DFT results

formula & symmetry & system & method & result & expt. \\
\hline
orthorhombic B6 Ce1 Cr1 Fe1 & Imm2 & no spin & r2SCAN & volumetric mass density 6.39 g/cm³; atomization energy per atom 6.00 eV per atom; total DOS at the Fermi energy 0.304 per eV per atom & - \\
triclinic Fe1 H2 Mg1 O4 & P1 & - & r²SCAN+rVV10 & volumetric mass density 3.78 g/cm³; atomization energy per atom 4.57 eV per atom & - \\
orthorhombic Ge1 Nb1 Sc1 & Pnma & - & r2SCAN & volumetric mass density 6.18 g/cm³; energy above the convex hull of competing phases 80 meV/atom; atomization energy per atom 5.42 eV per atom; total DOS at the Fermi energy 0.62 per eV per atom & - \\
CuAuIn2Se4 & P-42m & - & r²SCAN+rVV10 & volumetric mass density 6.47 g/cm³; energy above the convex hull of competing phases 11 meV/atom; atomization energy per atom 3.49 eV per atom & - \\
tetragonal B2 Bi3 F15 & P$\bar{4}$2m & - & r2SCAN & volumetric mass density 4.54 g/cm³; atomization energy per atom 4.37 eV per atom & - \\
cubic Rh1 Sr2 & Fm$\bar{3}$m & - & r2SCAN & volumetric mass density 4.77 g/cm³; energy above the convex hull of competing phases 94 meV/atom; atomization energy per atom 3.12 eV per atom; total DOS at the Fermi energy 1.11 per eV per atom & - \\
hexagonal Be1 Hf1 Ni1 & P$\bar{6}$2m & - & r2SCAN & volumetric mass density 10.42 g/cm³; energy above the convex hull of competing phases 31 meV/atom; atomization energy per atom 5.34 eV per atom; total DOS at the Fermi energy 0.54 per eV per atom & - \\
rhombohedral Bi2 Ge1 Te4 & R$\bar{3}$m & - & r2SCAN & volumetric mass density 7.05 g/cm³; atomization energy per atom 2.69 eV per atom & density = 7.512 g/cm³ (trigonal, X-ray density) \\
trigonal Eu2 O2 S1 & P$\bar{3}$m1 & - & r²SCAN+rVV10 & volumetric mass density 7.04 g/cm³; energy above the convex hull of competing phases -62 meV/atom; atomization energy per atom 5.63 eV per atom; total DOS at the Fermi energy 0.52 per eV per atom & density = 7.04 g/cm³ (hexagonal) \\
triclinic Cu2 O5 W1 & P$\bar{1}$ & - & r2SCAN & volumetric mass density 7.11 g/cm³; energy above the convex hull of competing phases 60 meV/atom; atomization energy per atom 5.22 eV per atom & - \\
tetragonal Ca2 K1 Sb2 & I4/mmm & - & r2SCAN & volumetric mass density 3.22 g/cm³; energy above the convex hull of competing phases 201 meV/atom; atomization energy per atom 2.86 eV per atom & - \\
cubic phosphorus & Pm$\bar{3}$m & - & LDA & volumetric mass density 3.66 g/cm³; total DOS at the Fermi energy 0.31 per eV per atom & P (cubic P4, I-43m): density = 1820 kg/m³, or 1.82 g/cm³ (298 K) \\